- thermal ALD of NbSi2 on Si-terminated NbSi2(10-12) from NbCl5, then SiH3CH3, doses: 10 Pa for 2 s then 100 Pa for 10 s, with 5 s purges: a mean-field microkinetic model on r²SCAN+rVV10//rev-vdW-DF2 (worse than guessing on published processes) (remark: this model missed its lab check; some by-products' volatility is assumed; saturation is unsure, as dense layers rebuild the surface; etching; that may be false, as this functional puts deposition too far uphill) net areal density of Nb atoms added per cycle at 200 °C -0.23 atoms/nm², net areal density of Si atoms added per cycle at 200 °C -0.46 atoms/nm²